At the DFT (PBE) level, Sn2PbSeTe2 (P21/m) (remark: doubtful: the gap is so narrow that the bands may be inverted) shows a hole effective mass (harmonic mean over directions) of 0.071 m_0.

At the DFT (PBE) level, ruthenium monosilicide (RuSi) (P213, cubic) (at the lattice parameters of FeSi) (remark: doubtful: the gap is so narrow that the bands may be inverted) shows a hole effective mass (harmonic mean over directions) of 2.894 m_0.

At the LAK level, sodium indate (NaInO2) (R-3m, rhombohedral) (+2% [11-20] uniaxial strain, lateral dimensions fixed) (remark: doubtful) shows a hole effective mass (harmonic mean over directions) of 1.738 m_0.

According to DFT (PBE), AsGa3P2 (Cc, monoclinic) (biaxial ε∥ = -1%, (001) plane) has a hole effective mass (harmonic mean over directions) of 0.157 m_0, a strain energy per atom of 2.402 meV per atom and an average in-plane stress (σxx + σyy)/2 (tensile > 0) of -1.759 GPa.

At the revPBE level, ordered In0.5Ga0.5AlO3 (R3, rhombohedral) (remark: doubtful) shows a hole effective mass (harmonic mean over directions) of 1.652 m_0.

At the DFT (PBE) level, ordered In0.5Ga0.25Al0.25P (Cm, monoclinic) (at the lattice parameters of In2GaAlAs4) shows a hole effective mass (harmonic mean over directions) of 0.095 m_0.

According to DFT (PBEsol), NaNbO3 (R3m) (remark: doubtful) has a hole effective mass (harmonic mean over directions) of 1.619 m_0.

According to rev-vdW-DF2, SnGeSTe (R3m) (+2.25% shear strain between [1-100] and [0001]) (remark: doubtful: the gap is so narrow that the bands may be inverted) has a hole effective mass (harmonic mean over directions) of 0.113 m_0.

At the LAK level, tetragonal barium peroxide (I4/mmm, tetragonal) ([001]–[100] shear strain: +5.4%) shows a hole effective mass (harmonic mean over directions) of 2.932 m_0, a strain energy per atom of 4.838 meV per atom and a τ_shear of 1.664 GPa.

According to GFN1-xTB (tight binding), SiC (P3m1) (-1.5% biaxial strain in the (10-10) plane) has a hole effective mass (harmonic mean over directions) of 0.844 m_0, a strain energy per atom of 7.381 meV per atom and an average in-plane stress (σxx + σyy)/2 (tensile > 0) of -7.096 GPa. Experiment gives unstrained SiC (alpha, wurtzite, P63mc) a hole mass of 1 m_e (300 K).

According to DFT (LDA), Zn4HgS5 (I-4m2) has a hole effective mass (harmonic mean over directions) of 0.339 m_0, a polycrystalline shear modulus in the Voigt-Reuss-Hill approximation of 27.71 GPa, a Young's modulus (Voigt–Reuss–Hill average) of 74.76 GPa, an elastic tensor component C11 of 127.4 GPa and an elastic tensor component C12 of 45.97 GPa.

At the DFT (r2SCAN) level, ordered WS0.5Se1.5 (Pmn21, orthorhombic) ((001) biaxial strain, ε∥ = -2.25%, ε⊥ = 0) shows a hole effective mass (harmonic mean over directions) of 0.844 m_0.

At the DFT (PBEsol) level, cesium silver bismuth bromide (Cs2AgBiBr6) (Fm-3m, cubic) (uniaxially strained by -0.75% along [111]) shows a hole effective mass (harmonic mean over directions) of 0.346 m_0, a strain energy per atom of 0.131 meV per atom and an axial stress under uniaxial loading (tensile positive) of -0.149 GPa.

At the DFT (r2SCAN) level, ordered Si0.25Ge0.75O2 (C2, monoclinic) (uniaxially strained by +3% along [100]) shows a hole effective mass (harmonic mean over directions) of 2.790 m_0, a strain energy per atom of 1.631 meV per atom and an axial stress under uniaxial loading (tensile positive) of 1.236 GPa.

According to DFT (r2SCAN), Ta3VO10 (Pm) (-3% biaxial strain in the (001) plane) has a hole effective mass (harmonic mean over directions) of 2.119 m_0, a strain energy per atom of 28.66 meV per atom and an average in-plane stress (σxx + σyy)/2 (tensile > 0) of -11.85 GPa.

At the PBE+D3(BJ) level, ordered Ge0.5Si2.5N4 (Pm, monoclinic) shows a hole effective mass (harmonic mean over directions) of 1.051 m_0.